Simulation summary

formula & space group & system & method & average P–O bond length over 4 bonds to the defect P [Å] \\
\hline
ZrSiO$_4$ & I4$_1$/amd & (Al$_{Si}$–P$_{Si}$) defect complex, charge 0, Cs symmetry & RPBE at r2SCAN's lattice & 1.550 \\